First-principles data

EuZrN2 [Fd-3m] | r²SCAN | maximum atomic magnetic moment μ_max 6.44 Bohr magnetons | magnetization 1.41 T | magnitude of the spin polarization at the Fermi level 77 % | magnetic energy difference ΔE = E_other − E_FM (lowest-energy other order) 15 meV per magnetic atom
NiPuO2(OH)4·2H2O [I4] | r2SCAN+rVV10 | calculated min. direct gap 0.86 eV
B8Se6S9 [P63/m, no. 176] | HSE06+D3 | calculated E_gap 2.50 eV
CaAl2P2 [R-3m, no. 166] | r²SCAN | density 2.42 g/cm^3 | ΔE vs. competing phases 29 meV per atom | atomisation energy per atom 4.09 eV per atom
Cs2TlCuF6 [Fm-3m, no. 225] | r2SCAN+rVV10 | calculated E_gap 0.60 eV
CaFe2B6 [Immm] | r²SCAN | ΔH_f -0.35 eV per atom
NbV6Os [Pm-3, no. 200] | r²SCAN | volume 14.1 A^3/atom
rock-salt LuS | r²SCAN | bulk modulus 111 GPa
NiMoO3 [R3c, no. 161] | r2SCAN+U | spin polarisation of the current along its most favourable direction 0.0 % | maximum altermagnetic spin splitting 0.00 eV | mean altermagnetic band splitting 0.000 eV | energy of the lowest non-altermagnetic order relative to the lowest altermagnetic order -10.4 meV per magnetic atom
ThRhGe [Cmcm, no. 63] | r²SCAN | density 10.57 g/cm^3 | N(E_F) 0.779 per eV per atom
CaIn2S4 [R-3m, no. 166] | r²SCAN | net magnetic moment μ 0.00 Bohr magnetons per atom
MgBe2As2 [P-3m1, no. 164] | HSE | calculated E_gap 0.95 eV
K2Mn4GeTe3 [Amm2] | r2SCAN+rVV10 | net magnetic moment μ 0.00 Bohr magnetons per atom
LaTa4B4C [Pmmn, no. 59] | GGA-PBE | volume 13.0 A^3/atom
LaBiReO5 [C2/m, no. 12], no spin | r²SCAN | ΔH_f -2.23 eV per atom
Lu3PS3 [Pmmm] | r²SCAN | ΔH_f -2.14 eV per atom
KCaLaF6 [P-6, no. 174] | HSE | calculated E_gap 9.40 eV
MoOBr3 [P42nm, no. 102] | r2SCAN+rVV10 | ΔH_f -1.08 eV per atom; vs expt.: MoOBr3 (phase not stated): formation enthalpy = -464 kJ/mol
PuAu2Si2 [I4/mmm] | r²SCAN | maximum atomic magnetic moment μ_max 5.13 Bohr magnetons | magnetization 0.00 T | magnitude of the spin polarization at the Fermi level 0.0 %
RbCdClF2 [P4mm, no. 99] | HSE | calculated min. direct gap 5.01 eV | density 3.84 g/cm^3 | ΔE vs. competing phases 18 meV per atom
BaFe2O2S2 [C2/m, no. 12] | r²SCAN | ΔH_f -1.59 eV per atom
CaFeF5 [C2/c, no. 15] | a study of an altermagnet's splitting in HSE06 (with r2SCAN+U's k-mesh correction) | HSE06-calculated average altermagnetic (AM) splitting of opposite-spin bands 0.023 eV
TaNiIr2 [Pmma, no. 51] | r²SCAN | ΔH_f -0.59 eV per atom
ordered NaI0.25Cl0.75 [P63/mmc, no. 194] | GGA-PBE | volume 31.7 A^3/atom